First-principles data

| compound | symmetry | case | functional | remark | result |
|---|---|---|---|---|---|
| F on O's site in amorphous In-Ga-Zn oxide (In:Ga:Zn = 1:3:6) | - | at an O site originally bonded to Ga at 1.84 Å, Zn at 1.99 Å, Zn at 2.01 Å, Zn at 2.07 Å | HISS | a learned potential made the glass; not checked against measurements; one site in one model | Fermi level, counted upwards from the conduction band minimum, at which the ion takes two electrons and parts into a neutral O vacancy and a distant ion (charge +1) 0.23 eV |
| monoclinic zirconium oxide | #14 | Cl-Ta pair (Cl_O–Ta_Zr), charge +1, spin 1/2, on the O site with 3 Zr at a mean 2.09 Å, about C1 symmetry, nucleus: Cl with 1 Ta at 2.37 Å, 2 Zr at 2.45 to 2.61 Å and 3 O at 2.63 to 2.71 Å, part of the defect, 2.37 Å from the atom with the most spin | r2SCAN on HSE06 geometries | the isotropic part lacks core polarization; in a test radical the isotropic part was over 25% off the all-electron value | isotropic part of the ³⁵Cl hyperfine interaction -3.46 MHz; ³⁵Cl dipolar hyperfine constant T (A∥ = a_iso + 2T) 1.18 MHz |
| reaction Ti(N(CH3)2)2Cl2* + H* → Ti(N(CH3)2)Cl2* + HN(CH3)2* on Si/Ti-terminated Ti5Si3(0001) | - | - | r2SCAN+rVV10//rev-vdW-DF2 | the same calculation in rev-vdW-DF2 missed its lab check; run without spin, with rev-vdW-DF2's change with spin added; the program warned about an electronic state; the barrier may be far too high, as the path may not begin at the reactant's lowest pose | activation energy Ea (reference: reactants adsorbed separately) 2.25 eV |
| low-cristobalite SiO2(101) carrying 4.9 single (Q³) SiOH groups per 100 Å² | - | reaction O-H* + SiMe3(NHSiMe3) + H2O → O-SiMe3* + SiMe3(NH2) + H2O (first ligand exchange), 1.63 nm² cell | r2SCAN+rVV10 | not checked against measurements | co-adsorption energy of both molecules before reaction, negative if bound -1.61 eV; reaction energy with reactants and products at infinite separation -0.75 eV; reaction energy at the best site found, after byproduct desorption and relative to the separated reactants -0.83 eV; energy of the adsorbed products relative to the separated reactants, prior to desorption -2.35 eV; product desorption energy, both gaseous products 1.60 eV |
| bare (0001) β-Si3N4 | - | surface Si atom (bonded to 3 N, and to N of the adsorbate; 0.2 Å below the adsorbate-free surface's top heavy atom; one of 3 alike) beside intact adsorbed Zr(NEtMe)4, coverage 0.67 per nm² | r2SCAN on r2SCAN+rVV10 geometries | the surface is metastable, as it has a lower form; partly dissociated, with a bond stretched by over 18% | Bader charge on Si in the ground state 3.05 e; Bader charge on core-ionised Si, counting the hole's positive charge 2.94 e; max–min spread in initial-state Si 2p3/2 chemical shifts among like atoms 0.06 eV |
| zinc-blende silicon carbide | - | Si interstitial (Si_i), 3C polytype, charge +3, spin 1/2, about C3v symmetry, nucleus: Si with 4 C at 1.82 to 1.83 Å and 6 Si at 2.38 to 2.40 Å, part of the defect and with the most spin | HSE | the cell is far too small for this state | spin-up minus spin-down electron count in the atom's Voronoi cell 0.032 electrons; PAW-sphere p spin population of the atom 0.007 electrons; d-orbital spin population in the atom's PAW sphere 0.007 electrons |
| Ir(cod)* ⟶ Ir(cyclo[CCH2CH2CHCHCH2CH2CH])* + H* over iridium(100) | - | cod: 1,5-cyclooctadiene | harmonic transition-state theory on RPBE//rev-vdW-DF2 | - | log10 of the forward rate constant in s⁻¹ at 200 °C 4.4; log10 of the forward rate constant in s⁻¹ at 300 °C 5.8; log10 of the forward rate constant in s⁻¹ at 400 °C 6.8; log₁₀(k_−1/s⁻¹), reverse step, per site with θ = 1 for each reacting adsorbate, T = 300 °C 7.9 |
| vitreous GeSe | - | reaction Ge-Ge + H2 → Ge-H + H-Ge of one molecule with one Ge-Ge bond, at one 2.72 Å bond picked as typical, with the attacked Ge bonded to 2 Se and 1 Ge, and the leaving Ge to 2 Se and 2 Ge at angles of 114°, 115° and 127° to the bond | PBE0-D3(BJ) on r2SCAN+rVV10 geometries | barely checked against measurements; a learned potential made the glass; probably about 0.2 eV too low, to judge by coupled cluster on molecules | energy of the activated complex relative to the free gas and the bare glass 1.20 eV; barrier height from the molecule's lowest-energy configuration adjacent to the bond 1.27 eV |
| bare GaAs(110) surface | - | N atom (bonded to 2 C, and to Ga of the surface) of intact adsorbed Sn(NMe2)4, coverage 0.74 per nm² | HSE06 ΔSCF on r2SCAN+rVV10 geometries | not checked against measurements; partly dissociated, with a bond stretched by over 18% | N 1s BE shift vs. N bonded to 2 C and Sn in Sn(NMe2)4(g) -0.39 eV |
| wurtzite zinc(II) oxide | - | Ag-Mg pair (Ag_Zn–Mg_Zn), charge +1, spin 1, about C1 symmetry, nucleus: Zn with 4 O at 1.95 to 2.03 Å, 3.31 Å from the atom with the most spin | DD-PBE0 on HSE06 geometries | - | quadrupole coupling constant of ⁶⁷Zn 13.2 MHz; spin-up minus spin-down electron count in the atom's Voronoi cell 0.003 electrons |
| clean W(110) surface | - | O atom (in C5H7O2; bonded to C, and to 3 W of the surface) of the adsorbed product of the step Cu(acac)2 → Cu(acac)* + acac*, coverage 0.88 per nm² | PBEsol ΔSCF on r2SCAN+rVV10 geometries | not checked against measurements; the product may have lower forms | work-function-corrected O 1s binding energy shift vs. O with 2 bonded H neighbours in H2O vapour (Φ of the adsorbate-free surface added) -2.61 eV |
| α-aluminium oxide | #167 | Ta incorporated on the Al sublattice (Ta_Al), net spin 2 μB at charge 0 and 3 μB at charge -1 | DD-r2SCAN | - | (0/-) CTL above the VBM 7.81 eV; (0/-) CTL below the CBM 2.34 eV |
| breaking of the Si-O bond in a cluster model of SiO2, Si(OH)2F-OSi(OH)3, on reaction with HF in the aqueous phase | - | 1 further explicit water, etchant at 1 mol/L, associative path | PBE0-D3(BJ)/SMD//B3LYP-D4 | this method missed its lab check; the change with temperature is unreliable | log10 of the reaction rate per bond in 1/s from the Eyring equation at 80 °C with 1 M etchant 3.1 |
| zirconium diboride | #191 | solute Y atoms, rich limits set by the pure elements or spontaneous vacancies, ignoring other compounds | optB86b-vdW on r2SCAN geometries | the same calculation in r2SCAN missed its lab check; may not be converged with the cell's size; this route is in doubt | equilibrium activation energy for diffusion by the Zr vacancy mechanism, relative to its most stable site (Zr-rich limit) 11.47 eV; equilibrium activation energy Q for diffusion via Zr vacancies in the B-rich limit, measured from its lowest-energy site 8.31 eV |
| clean Ta(110) surface | - | O atom (bonded to H and C, and to 2 Ta of the surface) of intact adsorbed acetic acid, coverage 0.81 per nm² | r2SCAN+rVV10 | at best metastable, as a reacted form is lower | d(O–H) 0.97 angstrom; d(O–C) 1.48 angstrom; closest O–Ta contact distance to the surface 2.23 angstrom; distance from O to the farthest surface Ta atom bonded to it 2.42 angstrom; vertical distance above the highest heavy atom of the adsorbate-free surface 1.8 angstrom |
| gas-phase ligand exchange via proton transfer IrF6 + (CH3)2NNH2 → Ir(CH3N(CH3)NH)F5 + HF | - | - | ωB97M-V//ωB97X-D3(BJ) | this method missed its lab check on activation energies; strong spin-orbit coupling is left out | enthalpy of the doublet transition state relative to the separated reactants at 298 K -17.8 kJ/mol |
| unpassivated Si0.5Ge0.5(100), p(2×2) buckled-dimer reconstruction | - | etch step (*Ge)(*GeCl)(*Si)SiCl → (*Ge)(*Si)SiCl2 + *Ge (Cl moving from its neighbour; once the site has reacted with 1 Cl2), 1.22 nm² cell | rev-vdW-DF2//r2SCAN+rVV10 | r2SCAN+rVV10 missed its lab check on barriers; one random arrangement of the alloy | Ea 1.05 eV; energy barrier for the reverse reaction 0.13 eV |
| In-Zn-O in the amorphous phase (In:Zn at. ratio 1:5) | - | Zn atom (bonded to 5 O; 2.59 Å from the defect) at interstitial H (charge -1; as a hydroxyl; nearest metals Zn at 2.4 Å, Zn at 2.4 Å, Zn at 2.4 Å, Zn at 2.6 Å and Zn at 2.7 Å) | LAK on r2SCAN geometries | such values missed their lab check; a learned potential made the glass; metals trap two of the electrons, and in HSE06 such forms are almost never as stable as charge +1; includes a lasting rearrangement of the glass | ⁶⁷Zn NQCC (C_Q) 18.2 MHz |
| initially bare Nb(110), after adsorbing 6.5 N per nm² | - | reaction N(g) → N(surface), 0.92 nm² cell | r2SCAN+rVV10 | this method missed its lab check; a rebuilt layer, which a real surface needn't reach | mean ΔE_rxn from zero up to this coverage -7.74 eV |
| MgO | Fm-3m | Ga on Mg's site next to a vacancy of Mg, charge +1, spin 1, about C2v symmetry, nucleus: Mg with 6 O at 2.04 to 2.15 Å, 2.15 Å from the atom with the most spin, mean of 4 alike | PBEsol on HSE06 geometries | the isotropic part lacks core polarization | A_iso(²⁵Mg) 1.13 MHz; anisotropic ²⁵Mg hyperfine coupling constant b (A∥ = a + 2b) -0.04 MHz |
| gaseous SbF4 | - | name: antimony tetrafluoride | binary-encounter-Bethe (BEB) theory on G0W0 levels//ωB97X-D3(BJ) | not checked against measurements | total ionization cross section at an incident electron energy of 100 eV 8.03 Å²; total ionization cross section at an incident electron energy of 200 eV 7.29 Å²; total ionization cross section at an incident electron energy of 500 eV 4.78 Å²; total ionization cross section at an incident electron energy of 1000 eV 3.03 Å² |
| rutile germanium oxide | #136 | W incorporated on the Ge sublattice (W_Ge), net spin 0 μB at charge +2 and 1 μB at charge +1 | HISS + one-dimensional multiphonon theory with HSE06 coupling | other routes probably dominate; such values missed their lab check badly, and real capture can be far faster | electron trapping cross-section at 300 K, direct multiphonon mechanism, trap charge +2 before capture 7.1e-23 cm² |
| outward B transport at the MnP-type RhSi(011) surface terminated by Si | - | axes b < a < c, 1.3 B atoms/nm², from its most stable site 2.15 to 4.3 Å deep to that up to 2.15 Å deep | BEEF-vdW + harmonic transition-state theory on rescaled rev-vdW-DF2 geometries and vibrations | not checked against measurements | rate constant at 200 °C expressed as log₁₀(k/s⁻¹) 1.0; rate constant at 300 °C expressed as log₁₀(k/s⁻¹) 3.1; rate constant at 400 °C expressed as log₁₀(k/s⁻¹) 4.5 |
| anatase (titania) | - | Mg-N pair (Mg_Ti–N_O), charge 0, spin 1/2, about Cs symmetry, nucleus: Ti with 6 O at 1.90 to 1.97 Å, 4.5 Å from the atom with the most spin, mean of 2 alike | r2SCAN on HSE06 geometries | - | quadrupole coupling constant eQV_zz/h for titanium-47 11.7 MHz; spin-up minus spin-down electron count in the atom's Voronoi cell 0.000 electrons |